compound, system, theory, remark, result
F/AlN(0001) at θ = 0.75 F per surface Al, "surface Al atom (bonded to 3 N and F; 1.8 Å below the adsorbate-free surface's top heavy atom; one of 2 alike) beside intact adsorbed EtOH, coverage 1.00 per nm²", PBEsol ΔSCF on r2SCAN+rVV10 geometries, "its lab check passed, but had no case like this; the slab has an unscreened polarization field; the slab's own field lowers the top's lines by roughly 0.55 eV against the substrate's; its calibration, in a metal, may not carry over; a bond of the surface opens", "Al 2p3/2 BE (vs. E_vac of the adsorbate-free surface, one-point calibration to experiment) 80.82 eV"
"α-Al2O3(1-102) after hydroxylation, with 4.1 OH/nm² in terminal and 4.1 OH/nm² in bridging positions", "surface Al atom (bonded to 5 O, and to C of the adsorbate; 1.4 Å below the adsorbate-free surface's top heavy atom) beside reacted AlMe3 (split into C2H6Al (on Al and O) and CH3 (on Al)), coverage 0.82 per nm²", r2SCAN ΔSCF on r2SCAN+rVV10 geometries, "its lab check passed, but had no case like this; its calibration, in a metal, may not carry over; other products may be lower", "Al 2p3/2 BE (vs. E_vac of the adsorbate-free surface, one-point calibration to experiment) 78.69 eV"
Al(111) (clean surface), "surface Al atom (bonded to 3 Al, and to C and Zn of the adsorbate; 1.7 Å above the adsorbate-free surface's top heavy atom) beside the adsorbed product of the step ZnEt* → Zn* + Et* (earlier: ZnEt2 dissociates at its bond to Et), coverage 0.91 per nm²", r2SCAN ΔSCF on r2SCAN+rVV10 geometries, "its lab check passed, but had no case like this; the product may have lower forms", "binding energy of the Al 2p3/2 photoemission line (zero at the Fermi level, calibrated using one measured line) 72.30 eV; Al 2p3/2 binding energy shift relative to the substrate peak -0.35 eV; Al 2p3/2 XPS shift due to initial-state effects, measured from the substrate's own peak -0.37 eV; ΔBE_final(Al 2p3/2) vs. substrate peak 0.02 eV"